Calculated properties

Formula	Case	Method	Remark	Result
loss of one H atom from adsorbed CH<sub>2</sub>CNH to the Cu(111) surface, leaving CH<sub>2</sub>CN* and H*	-	optB88-vdW//rev-vdW-DF2	the same calculation in rev-vdW-DF2 missed its lab check	E<sub>a</sub> from the adsorbed reactant 0.75 eV; E<sub>TS</sub> relative to the gas-phase reactant 0.02 eV
the reaction CNH2* → NH2* + C* on Al/Ni-terminated NiAl(110)	-	rev-vdW-DF2	this method missed its lab check	E<sub>a</sub> from the adsorbed reactant 0.73 eV
AlHCl2* → AlCl2* + H* on Ir(111)	-	RPBE//rev-vdW-DF2	a bond is so stretched that an adsorbate may be little more than its pieces	E<sub>a</sub> from the adsorbed reactant 0.19 eV
the reaction Rh(CO)2* → Rh(CO)* + CO* on Rh(111)	-	RPBE//rev-vdW-DF2	-	E<sub>a</sub> from the adsorbed reactant 0.12 eV
reaction SiN(CH3)2* → N(CH3)2* + Si* on Si-terminated C49-TiSi2(021) (axes a < c < b)	-	r2SCAN+rVV10//rev-vdW-DF2	the same calculation in rev-vdW-DF2 missed its lab check	E<sub>a</sub> from the adsorbed reactant 0.79 eV
CH<sub>3</sub>OH* → CH<sub>2</sub>OH* + H* on Al/Co-terminated CoAl(110)	-	optB88-vdW//rev-vdW-DF2	the same calculation in rev-vdW-DF2 missed its lab check	E<sub>a</sub> from the adsorbed reactant 0.75 eV; E<sub>TS</sub> relative to the gas-phase reactant 0.09 eV
decomposition of adsorbed CH<sub>3</sub>C(C)CHC(C)CH<sub>3</sub> to adsorbed CH<sub>3</sub>C(C)CH and adsorbed CH<sub>3</sub>CC on Ru(0001) with 9.8 preadsorbed O atoms per nm²	periodic surface cell of 1.02 square nanometres	RPBE//rev-vdW-DF2	the barrier may be too high, as the path starts above the reactants' lowest state	E<sub>a</sub> from the adsorbed reactant 2.98 eV; reverse activation barrier from the separately adsorbed products 1.51 eV; ΔE<sub>TS</sub> relative to the clean surface (gas-phase reference for both) 2.88 eV
the reaction CH3NCNCH2* → CH3NCN* + CH2* on Si-terminated CoSi2(111)	-	r2SCAN+rVV10//rev-vdW-DF2	the same calculation in rev-vdW-DF2 missed its lab check	E<sub>a</sub> from the adsorbed reactant 0.96 eV
elementary step CH<sub>3</sub>NC(CH<sub>3</sub>)NC* → CH<sub>3</sub>CNCH<sub>3</sub>* + CN* on RhAl(110) with mixed Al/Rh termination	-	optB88-vdW//rev-vdW-DF2	the same calculation in rev-vdW-DF2 missed its lab check	E<sub>a</sub> from the adsorbed reactant 0.82 eV
elementary step SiBrCl* + * → SiCl* + Br* on tetragonal MoSi<sub>2</sub>(112) with Si termination	-	RPBE//rev-vdW-DF2	-	E<sub>a</sub> from the adsorbed reactant 0.18 eV
surface reaction SiCl<sub>3</sub>N(C(CH<sub>3</sub>)(NCH(CH<sub>3</sub>)<sub>2</sub>))(CH(CH<sub>3</sub>)<sub>2</sub>)(ads) → SiCl<sub>2</sub>N(C(CH<sub>3</sub>)(NCH(CH<sub>3</sub>)<sub>2</sub>))(CH(CH<sub>3</sub>)<sub>2</sub>)(ads) + Cl(ads) on CoSi(100) with Co/Si termination	-	RPBE//rev-vdW-DF2	a lower, chelated state may have been missed; the reactant is unbound in this method, so this means little	E<sub>a</sub> from the adsorbed reactant 0.76 eV
SiCl<sub>3</sub>N(CH<sub>3</sub>)<sub>2</sub>(ads) → N(CH<sub>3</sub>)<sub>2</sub>(ads) + SiCl<sub>3</sub>(ads) on TaSi<sub>2</sub>(10-12) with Si termination	-	RPBE//rev-vdW-DF2	the reactant is unbound in this method, so this means little	E<sub>a</sub> from the adsorbed reactant 1.64 eV
reaction Cu(Cp)* → Cu* + (Cp)* on Al-terminated θ-CuAl2(001)	-	optB88-vdW//rev-vdW-DF2	the same calculation in rev-vdW-DF2 missed its lab check; the saddle has no imaginary mode on a rigid slab; the surface itself rearranges	E<sub>a</sub> from the adsorbed reactant 0.37 eV
loss of one H atom from adsorbed CH<sub>3</sub>CCHC(CH<sub>3</sub>)O to the Mo(110) surface, leaving CH<sub>3</sub>CCHC(CH<sub>2</sub>)O* and H*	-	r2SCAN+rVV10//rev-vdW-DF2	the same calculation in rev-vdW-DF2 missed its lab check	E<sub>a</sub> from the adsorbed reactant 0.50 eV
ligand loss from Al(N(CH<sub>3</sub>)<sub>2</sub>)2Br* to give Al(N(CH<sub>3</sub>)<sub>2</sub>)Br* and N(CH<sub>3</sub>)<sub>2</sub>* on aluminum/scandium-terminated Al<sub>3</sub>Sc(111)	-	r2SCAN+rVV10//rev-vdW-DF2	the same calculation in rev-vdW-DF2 missed its lab check	E<sub>a</sub> from the adsorbed reactant 0.68 eV; E<sub>TS</sub> relative to the gas-phase reactant -1.57 eV
reaction Ti(N(CH3)2)2Cl* → Ti(N(CH3)2)Cl* + N(CH3)2* on Al-terminated γ-TiAl(110)	-	rev-vdW-DF2	this method missed its lab check	E<sub>a</sub> from the adsorbed reactant 0.85 eV
SiClCH3* → SiCH3* + Cl* on the Si-terminated tetragonal WSi2(112) surface	-	optB88-vdW//rev-vdW-DF2	the same calculation in rev-vdW-DF2 missed its lab check	E<sub>a</sub> from the adsorbed reactant 0.33 eV
the reaction CH3N(CH2)CH2CN(CH3)CH3* → CH3N(CH)CH2CN(CH3)CH3* + H* on Ni(111)	-	RPBE//rev-vdW-DF2	-	E<sub>a</sub> from the adsorbed reactant 0.73 eV
SiCl<sub>3</sub>F* -> SiCl<sub>2</sub>F* + Cl* on PtSi(011) with Si termination, in the b < a < c setting	-	rev-vdW-DF2	this method missed its lab check	E<sub>a</sub> from the adsorbed reactant 0.42 eV; E<sub>TS</sub> relative to the gas-phase reactant 0.05 eV
SiH<sub>2</sub>Cl<sub>2</sub>* → SiHCl<sub>2</sub>* + H* step on the Ni-terminated δ-Ni<sub>2</sub>Si(100) slab (axes b < a < c)	-	rev-vdW-DF2	this method missed its lab check; it probably has a faster way to split	E<sub>a</sub> from the adsorbed reactant 0.05 eV; E<sub>TS</sub> relative to the gas-phase reactant -1.79 eV
*Ni(CH<sub>3</sub>C(O)CHC(CH<sub>2</sub>)O)(acac) → *Ni(acac) + *CH<sub>3</sub>C(O)CHC(CH<sub>2</sub>)O over NiSi(111) (Ni/Si termination, acac = acetylacetonate)	acac: acetylacetonate	RPBE//rev-vdW-DF2	close to its periodic image, so may depend on the cell's size; the surface itself rearranges; the barrier may be too low, as DFT didn't follow the whole path	E<sub>a</sub> from the adsorbed reactant 0.44 eV
loss of one H atom from adsorbed CCHCH<sub>2</sub>CH(O)CHC to the W(110) surface, leaving CCHCH(O)CH<sub>2</sub>CC* and H*	-	optB88-vdW//rev-vdW-DF2	the same calculation in rev-vdW-DF2 missed its lab check	E<sub>a</sub> from the adsorbed reactant 0.60 eV
CH<sub>3</sub>F* → CH<sub>3</sub>* + F* on Al/Ir-terminated IrAl(110)	-	r2SCAN+rVV10//rev-vdW-DF2	the same calculation in rev-vdW-DF2 missed its lab check	E<sub>a</sub> from the adsorbed reactant 0.97 eV; E<sub>TS</sub> relative to the gas-phase reactant 0.60 eV
the reaction CH2CHCHCH2* → CH2CHCHCH* + H* on N/Ti-terminated TiN(100)	-	optB88-vdW//rev-vdW-DF2	the same calculation in rev-vdW-DF2 missed its lab check	E<sub>a</sub> from the adsorbed reactant 2.03 eV; E<sub>TS</sub> relative to the gas-phase reactant 0.79 eV